{"compound": "wurtzite GaN", "system": "complex of substitutional Ca on the Ga site and substitutional Ge on the Ga site (Ca_{Ga}–Ge_{Ga}), charge +1, spin 1/2, about C1 symmetry, nucleus: Ga with 4 N at 1.92 to 1.98 Å, 1.98 Å from the atom with the most spin", "method": "HSE", "⁶⁹Ga quadrupolar coupling constant C_Q [MHz]": 26.5, "EFG asymmetry parameter η": 0.27, "spin-up minus spin-down electron count in the atom's Voronoi cell [electrons]": -0.006, "s-projected spin magnetization within the atom's PAW sphere [electrons]": -0.005, "p contribution to the site's PAW-sphere spin magnetisation [electrons]": -0.011, "integrated d spin density inside the atomic PAW sphere [electrons]": 0.009}